O interstitial at the Σ3 (111)[1-10] symmetric tilt grain boundary in CsCl-type IrAl (most favorable segregation site, 1 solute per 0.62 nm²) was studied in r2SCAN, where its Bader charge on the O solute atom equals -1.66 e and its V_Voronoi of the O solute equals 12.9 Å^3.
Within RPBE, C interstitial at the asymmetric Σ75 (3 -4 0)/(2 -11 10) grain boundary in fcc Ir (misorientation 52.2°) (site ranked 113 of 160 by stability with a machine-learned interatomic potential (1 = most stable), 0.9 solute atoms/nm²) (remark: not checked against measurements) is found to have a solute segregation energy with respect to the most stable solute site in bulk Ir (negative for attraction) of -0.35 eV.
Within LAK on r2SCAN geometries, an In atom (bonded to 5 O; 2.62 Å from the defect) at interstitial H (charge +1; as a hydroxyl; nearest metals Zn at 2.3 Å, In at 2.4 Å, In at 2.6 Å, In at 2.7 Å and In at 3.5 Å) in amorphous In-Ga-Zn oxide (In:Ga:Zn = 3:2:1) (remark: such values missed their lab check, which had only other elements; a learned potential made the glass) is found to have a nuclear quadrupole interaction constant C_Q(¹¹⁵In) of 189 MHz.
An O atom (bonded to 2 In and 1 Zn; 2.79 Å from the defect) at an O vacancy (charge 0; the missing O was bonded to 2 In and 1 Zn; nearest metals In at 1.6 Å, Zn at 1.6 Å, In at 2.1 Å, Zn at 2.9 Å and Zn at 3.2 Å) in a-InZnO (In:Zn = 1:2) was studied in r2SCAN (remark: such values missed their lab check; a learned potential made the glass), where its C_Q (e²qQ/h) of ¹⁷O equals 4.31 MHz and its quadrupolar asymmetry parameter ηQ equals 0.66.
The recoil ejection of H from the surface of aminated monoclinic HfO2(001), with 3.8 bridging NH2 and 3.8 bridging OH per nm² (kick along the outward normal to the H atom, which has 1 H-O bond to the surface and lies 1.39 Å below the highest atom, 1.06 nm² cell at 0 K, one trajectory after a recoil of 6.002 eV) was studied in r2SCAN molecular dynamics, where its restoring force on the hydrogen atom at t = 1.63 fs equals 3.94 eV/Å, its restoring force on the hydrogen atom at t = 3.59 fs equals 4.61 eV/Å, its restoring force on the hydrogen atom at t = 6.4 fs equals 2.47 eV/Å, its restoring force on the hydrogen atom at t = 13.51 fs equals -0.06 eV/Å, its restoring force on the hydrogen atom at t = 23.12 fs equals -0.05 eV/Å and its restoring force on the hydrogen atom at t = 32.08 fs equals -0.04 eV/Å.
Within r2SCAN+rVV10 on rescaled r2SCAN geometries, the point defect Cᵢ in Os [No. 194] (lowest-energy site, C coordinated by 6 Os, relative to C in diamond) (remark: the same calculation in r2SCAN missed its lab check on heats of solution) is found to have a dissolution energy neglecting zero-point vibrations of 3.21 eV.
[Rh(C₂O₄)(H₂O)₄]⁺(aq) (octahedral, singlet, ligand bound by 2 carboxyl O; ligand, in any protonation state: oxalate) was studied in B3LYP-D4/C-PCM with no outer waters, where its maximum harmonic vibrational wavenumber equals 3777 cm⁻¹.
Mg on Zn's site next to W on In's site in InGaZnO4 [P2/m] (Ga and Zn ordered in rows, charge +1, spin 1, on the In site with 6 O at a mean 2.19 Å, about C1 symmetry, nucleus: Ga with 5 O at 1.86 to 2.16 Å, 3.6 Å from the atom with the most spin) was studied in HSE06 (remark: sensitive to the k-mesh; rough, as it's sensitive to the k-mesh; the isotropic part lacks core polarization), where its Fermi contact term for ⁶⁹Ga equals 15.0 MHz and its ⁶⁹Ga anisotropic hyperfine parameter b (A∥ = a + 2b) equals 0.73 MHz.
Within r2SCAN+rVV10, vacancy-compensated Sc-doped Pca2₁ HfO₂, Sc on 12.5% of cation sites and vacancies on 3.12% of O sites (+2% biaxial strain relative to the polar phase's (001) plane, lowest-energy orientation for this phase, one Hf₂₈Sc₄O₆₂ SQS cell) is found to have a cell volume normalized per cation site of 33.83 Å^3 and a half the trace of the in-plane stress tensor (tensile positive) of 6.3 GPa.
Within PBE0-D3(BJ)//ωB97X-D3(BJ), the gas-phase dissociative ionization e⁻ + BCl2(hfac) → BCl(hfac)⁺ + Cl + 2 e⁻ (hfac: hexafluoroacetylacetonato) (remark: not checked against measurements) is found to have a thermodynamic threshold (T = 0 K) of 10.50 eV.
CH₃O* on CO-precovered Ru(0001), 5.9 CO nm⁻² (periodic surface cell of 1.02 square nanometres) was studied in RPBE//rev-vdW-DF2 (remark: the same calculation in rev-vdW-DF2 missed its lab check on clean surfaces), where its energy of formation from CH₄(g), H₂O(g) and H₂(g) equals 1.36 eV and its change in adsorption energy relative to the clean surface (positive = weaker binding) equals 0.18 eV.
The point defect B_Ga in zinc blende GaAs [No. 216] (charge state q = 0) was studied in r2SCAN + T-matrix (remark: not checked against measurements), where its lowest resonance frequency in phonon scattering from the phase shifts, including broad resonances equals 3.7 THz.
Within HSE06, V_Si near the interface of ZrO₂/SiO₂ on Si(001) (Si side of interface 1 (upper Si(001) face adjoining SiO₂), depth 7.2 Å, site with 4 Si neighbors) (remark: one site in one model; a nearby site is lower; a lower state of another sort isn't counted; the defect moves or rebonds away from this site; this method missed its lab check; includes rebonding) is found to have a vertical CTL (0 → -1) referenced to the Si VBM of 0.98 eV, an ionic relaxation energy in charge state -1 after a vertical transition from charge state 0 of 0.46 eV, a vertical CTL (-1 → 0) referenced to the Si VBM of 0.34 eV, an ionic relaxation energy in charge state 0 after a vertical transition from charge state -1 of 0.18 eV and an offset ΔQ of the potential energy minima in the configuration coordinate diagram, 0/-1 of 9.9 amu^½ Å.
tetragonal (P42/nmc) HfO2 with Tb on 18.8% of the cation sites and compensating vacancies on 4.69% of the O sites (stress-free, one quasi-random Hf26Tb6O61 cell) was studied in r2SCAN+rVV10 (remark: the tetragonal cell is distorted, and is tetragonal only on average; nearer to cubic than to tetragonal), where its average dynamical charge of Tb, Born (transverse) equals 4.00 e, its average dynamical charge of Hf, Born (transverse) equals 5.22 e and its average dynamical charge of O, Born (transverse) equals -2.62 e.
adsorbed SiH₃ on tetragonal WSi₂(112) (Si termination, 16.9 F/nm² preadsorbed) (periodic surface cell of 1.24 square nanometres) was studied in r2SCAN+rVV10//rev-vdW-DF2 (remark: the same calculation in rev-vdW-DF2 missed its lab check on clean surfaces; the surface itself rearranges; the layer rearranges into a higher form than its reference, and a lower one may exist; an adsorbed state may be short-lived; the layer has a lower arrangement that the search missed; may include a further rebuilding of the surface), where its change in adsorption energy relative to the clean surface (positive = weaker binding) equals 1.16 eV.
Within RPBE-D3//r2SCAN+rVV10, PH₃ over fluorinated c-Y₂O₃(111) (bixbyite, 9.3 F per nm²) (adsorbed as the whole molecule, 0.52 per square nanometre) (remark: not checked against measurements; one of several forms of this termination) is found to have an E_ads (negative for stable adsorption) of -0.39 eV.